Calculated properties

1. ScHSSe (space group Cmc2$_{1}$, No. 36), ε$_{biax}$ = +3% in the (010) plane, all other strains zero: rev-vdW-DF2 photon energy at which the absorption coefficient reaches 10 μm⁻¹ 2.100 eV, reflectivity R(λ = 589 nm) 28.60 %, refractive index n (λ = 589 nm) 3.222, extinction coefficient at 589 nm 0.473, refractive index n (λ = 193 nm) 1.812, extinction coefficient at 193 nm 1.327
2. antifluorite magnesium germanide (space group Fm$\bar{3}$m, No. 225), uniaxial strain ∥ [001]: +2%, transverse dimensions constant: PBEsol photon energy at which the absorption coefficient reaches 10 μm⁻¹ 1.613 eV, reflectivity R(λ = 589 nm) 52.81 %, refractive index n (λ = 589 nm) 5.911, extinction coefficient at 589 nm 1.531, refractive index n (λ = 193 nm) 0.402, extinction coefficient at 193 nm 2.078 [expt.: unstrained Mg2Ge (Fm-3m): refractive index 3.9 (at 550 nm, approximate value)]
3. InAl$_{5}$As$_{4}$P$_{2}$ (space group P3m1, No. 156), 6 GPa: PBEsol photon energy at which the absorption coefficient reaches 10 μm⁻¹ 2.829 eV, reflectivity R(λ = 589 nm) 32.20 %, refractive index n (λ = 589 nm) 3.624, extinction coefficient at 589 nm 0.019, refractive index n (λ = 193 nm) 1.238, extinction coefficient at 193 nm 2.772
4. C$_{6}$H$_{12}$N$_{2}$S$_{4}$ (space group P$\bar{1}$, No. 2): r2SCAN+D3(BJ) photon energy at which the absorption coefficient reaches 10 μm⁻¹ 1.372 eV, reflectivity R(λ = 589 nm) 14.58 %, refractive index n (λ = 589 nm) 1.997, extinction coefficient at 589 nm 0.608, refractive index n (λ = 193 nm) 1.984, extinction coefficient at 193 nm 0.580